Calculated properties

[binary-encounter-Bethe (BEB) theory on G0W0 levels//ωB97X-D3(BJ)] gaseous MoOCl(NEtMe), name: chloro(ethylmethylamido)oxomolybdenum (remark: not checked against measurements; a ground state's spin is unsure): Maxwellian EII rate coefficient at kT_e = 2 eV = 6.4e-16 m³/s, Maxwellian EII rate coefficient at kT_e = 3 eV = 4.8e-15 m³/s, Maxwellian EII rate coefficient at kT_e = 5 eV = 3e-14 m³/s, Maxwellian EII rate coefficient at kT_e = 10 eV = 1.5e-13 m³/s
[binary-encounter-Bethe (BEB) theory on G0W0 levels//ωB97X-D3(BJ)] gaseous Ge(OH)(Me-amd), name: (N,N'-dimethylacetamidinato)(hydroxo)germanium (remark: not checked against measurements): Maxwellian EII rate coefficient at kT_e = 2 eV = 8.1e-16 m³/s, Maxwellian EII rate coefficient at kT_e = 3 eV = 5.4e-15 m³/s, Maxwellian EII rate coefficient at kT_e = 5 eV = 3.1e-14 m³/s, Maxwellian EII rate coefficient at kT_e = 10 eV = 1.5e-13 m³/s
[binary-encounter-Bethe (BEB) theory on G0W0 levels//ωB97X-D3(BJ)] gaseous RuF2(CO)2, name: dicarbonyldifluororuthenium (remark: not checked against measurements; a ground state's spin is unsure): Maxwellian EII rate coefficient at kT_e = 2 eV = 1.6e-16 m³/s, Maxwellian EII rate coefficient at kT_e = 3 eV = 1.5e-15 m³/s, Maxwellian EII rate coefficient at kT_e = 5 eV = 1.2e-14 m³/s, Maxwellian EII rate coefficient at kT_e = 10 eV = 7.2e-14 m³/s
[binary-encounter-Bethe (BEB) theory on G0W0 levels//ωB97X-D3(BJ)] gaseous Rh(acac)3, name: tris(acetylacetonato)rhodium (remark: not checked against measurements): Maxwellian EII rate coefficient at kT_e = 2 eV = 2e-15 m³/s, Maxwellian EII rate coefficient at kT_e = 3 eV = 1.3e-14 m³/s, Maxwellian EII rate coefficient at kT_e = 5 eV = 7.8e-14 m³/s, Maxwellian EII rate coefficient at kT_e = 10 eV = 3.9e-13 m³/s
[binary-encounter-Bethe (BEB) theory on G0W0 levels//ωB97X-D3(BJ)] gaseous S(OMe)2, name: dimethoxosulfur (remark: not checked against measurements): Maxwellian EII rate coefficient at kT_e = 2 eV = 3.5e-16 m³/s, Maxwellian EII rate coefficient at kT_e = 3 eV = 2.6e-15 m³/s, Maxwellian EII rate coefficient at kT_e = 5 eV = 1.6e-14 m³/s, Maxwellian EII rate coefficient at kT_e = 10 eV = 8.5e-14 m³/s
[binary-encounter-Bethe (BEB) theory on G0W0 levels//ωB97X-D3(BJ)] gaseous SbMe2(tBu), name: (tert-butyl)dimethylantimony (remark: not checked against measurements): Maxwellian EII rate coefficient at kT_e = 2 eV = 9.2e-16 m³/s, Maxwellian EII rate coefficient at kT_e = 3 eV = 6.3e-15 m³/s, Maxwellian EII rate coefficient at kT_e = 5 eV = 3.7e-14 m³/s, Maxwellian EII rate coefficient at kT_e = 10 eV = 1.8e-13 m³/s
[binary-encounter-Bethe (BEB) theory on G0W0 levels//ωB97X-D3(BJ)] gaseous In(NHMe), name: (methylamido)indium (remark: not checked against measurements): Maxwellian EII rate coefficient at kT_e = 2 eV = 7.4e-16 m³/s, Maxwellian EII rate coefficient at kT_e = 3 eV = 4.2e-15 m³/s, Maxwellian EII rate coefficient at kT_e = 5 eV = 2.1e-14 m³/s, Maxwellian EII rate coefficient at kT_e = 10 eV = 8.7e-14 m³/s
[binary-encounter-Bethe (BEB) theory on G0W0 levels//ωB97X-D3(BJ)] gaseous Cu(acac)(C2H4), name: (acetylacetonato)(ethylene)copper (remark: not checked against measurements): Maxwellian EII rate coefficient at kT_e = 2 eV = 7.4e-16 m³/s, Maxwellian EII rate coefficient at kT_e = 3 eV = 5.2e-15 m³/s, Maxwellian EII rate coefficient at kT_e = 5 eV = 3.1e-14 m³/s, Maxwellian EII rate coefficient at kT_e = 10 eV = 1.6e-13 m³/s
[binary-encounter-Bethe (BEB) theory on G0W0 levels//ωB97X-D3(BJ)] gaseous SbCl2(SH), name: dichloro(sulfanyl)antimony (remark: not checked against measurements): Maxwellian EII rate coefficient at kT_e = 2 eV = 4.3e-16 m³/s, Maxwellian EII rate coefficient at kT_e = 3 eV = 3.7e-15 m³/s, Maxwellian EII rate coefficient at kT_e = 5 eV = 2.4e-14 m³/s, Maxwellian EII rate coefficient at kT_e = 10 eV = 1.2e-13 m³/s
[binary-encounter-Bethe (BEB) theory on G0W0 levels//ωB97X-D3(BJ)] gaseous InH3(OH2), name: aquatrihydridoindium (remark: not checked against measurements): Maxwellian EII rate coefficient at kT_e = 2 eV = 2.9e-16 m³/s, Maxwellian EII rate coefficient at kT_e = 3 eV = 2.2e-15 m³/s, Maxwellian EII rate coefficient at kT_e = 5 eV = 1.3e-14 m³/s, Maxwellian EII rate coefficient at kT_e = 10 eV = 6.1e-14 m³/s
[binary-encounter-Bethe (BEB) theory on G0W0 levels//ωB97X-D3(BJ)] gaseous MoOCl(NEt2), name: chloro(diethylamido)oxomolybdenum (remark: not checked against measurements; a ground state's spin is unsure): Maxwellian EII rate coefficient at kT_e = 2 eV = 7.1e-16 m³/s, Maxwellian EII rate coefficient at kT_e = 3 eV = 5.3e-15 m³/s, Maxwellian EII rate coefficient at kT_e = 5 eV = 3.3e-14 m³/s, Maxwellian EII rate coefficient at kT_e = 10 eV = 1.7e-13 m³/s
[binary-encounter-Bethe (BEB) theory on G0W0 levels//ωB97X-D3(BJ)] gaseous ScI2, name: scandium diiodide (remark: not checked against measurements): Maxwellian EII rate coefficient at kT_e = 2 eV = 1.1e-15 m³/s, Maxwellian EII rate coefficient at kT_e = 3 eV = 7.5e-15 m³/s, Maxwellian EII rate coefficient at kT_e = 5 eV = 3.9e-14 m³/s, Maxwellian EII rate coefficient at kT_e = 10 eV = 1.5e-13 m³/s
[binary-encounter-Bethe (BEB) theory on G0W0 levels//ωB97X-D3(BJ)] gaseous TaH5, name: tantalum pentahydride (remark: not checked against measurements): Maxwellian EII rate coefficient at kT_e = 2 eV = 2.2e-16 m³/s, Maxwellian EII rate coefficient at kT_e = 3 eV = 2e-15 m³/s, Maxwellian EII rate coefficient at kT_e = 5 eV = 1.3e-14 m³/s, Maxwellian EII rate coefficient at kT_e = 10 eV = 6.4e-14 m³/s
[binary-encounter-Bethe (BEB) theory on G0W0 levels//ωB97X-D3(BJ)] gaseous GaMe2(NHtBu), name: (tert-butylamido)dimethylgallium (remark: not checked against measurements): Maxwellian EII rate coefficient at kT_e = 2 eV = 6.1e-16 m³/s, Maxwellian EII rate coefficient at kT_e = 3 eV = 4.9e-15 m³/s, Maxwellian EII rate coefficient at kT_e = 5 eV = 3.2e-14 m³/s, Maxwellian EII rate coefficient at kT_e = 10 eV = 1.7e-13 m³/s
[binary-encounter-Bethe (BEB) theory on G0W0 levels//ωB97X-D3(BJ)] gaseous B(SiMe3)Cl2, name: dichloro(trimethylsilyl)borane (remark: not checked against measurements): Maxwellian EII rate coefficient at kT_e = 2 eV = 4.2e-16 m³/s, Maxwellian EII rate coefficient at kT_e = 3 eV = 3.9e-15 m³/s, Maxwellian EII rate coefficient at kT_e = 5 eV = 2.8e-14 m³/s, Maxwellian EII rate coefficient at kT_e = 10 eV = 1.5e-13 m³/s
[binary-encounter-Bethe (BEB) theory on G0W0 levels//ωB97X-D3(BJ)] gaseous Al(CF3)2, name: bis(trifluoromethyl)aluminium (remark: not checked against measurements): Maxwellian EII rate coefficient at kT_e = 2 eV = 1.4e-16 m³/s, Maxwellian EII rate coefficient at kT_e = 3 eV = 1.2e-15 m³/s, Maxwellian EII rate coefficient at kT_e = 5 eV = 9.4e-15 m³/s, Maxwellian EII rate coefficient at kT_e = 10 eV = 6.1e-14 m³/s